Computed values

a (112)-oriented tetragonal YCu₂Si₂ surface (I4/mmm, No. 139) was studied in r²SCAN, where its surface energy per unit area equals 1.54 J m-2.